First-principles data

Q: What does rev-vdW-DF2 give for Pb7HgI16 [C2/m]?
A: The formation energy is -0.58 eV/atom.

Q: What does r2SCAN give for intermetallic MgMo₂Ga₄ [I4/mmm]?
A: The formation energy is -0.09 eV/atom.

Q: What does r2SCAN give for Cs2Ag2GeS4 [Pccm]?
A: The formation energy is -0.79 eV/atom.

Task: estimate the r2SCAN result for the magnesium rhodium iridium carbide Mg₂Rh₃Ir₃C [R3m].
Answer: formation energy -0.25 eV/atom

Q: What does r2SCAN give for Ce2Ni7RhP [Amm2]?
A: The formation energy is -0.54 eV/atom.

Q: What does r²SCAN+rVV10 give for the yttrium mercury sulfide Y₂HgS₄ [Fd3̄m]?
A: The formation energy is -1.77 eV/atom.

Task: estimate the r2SCAN result for the cesium lithium yttrium oxide Cs₃Li₂Y₅O₁₀ [R3m].
Answer: formation energy -2.96 eV/atom

Q: What does r2SCAN give for HgSeSO₇ [P2₁]?
A: The formation energy is -0.83 eV/atom.

Q: What does r2SCAN give for YIr3B2 [P6/mmm]?
A: The formation energy is -0.76 eV/atom.

Task: estimate the r²SCAN+rVV10 result for Ge₃S₄F₄ [P4̄].
Answer: formation energy -1.37 eV/atom

Task: estimate the PBE result for LiPd [P-6m2].
Answer: formation energy -0.44 eV/atom

Q: What does r2SCAN give for KZnP [P213]?
A: The formation energy is -0.49 eV/atom.